Task: estimate the DD-PBE0 on HSE06 geometries result for a pair made of a Fe-for-Ga substitution and a Sn-for-Ga substitution (Fe(Ga)–Sn(Ga)) in gallium nitride (charge 0, spin 2, about Cs symmetry, nucleus: Ga with 4 N at 1.91 to 1.96 Å, 3.13 Å from the atom with the most spin, mean of 2 alike) (remark: the isotropic part lacks core polarization).
Answer: isotropic ⁶⁹Ga hyperfine coupling a 11.3 MHz and axial ⁶⁹Ga hyperfine coupling b (A∥ = a + 2b) 0.73 MHz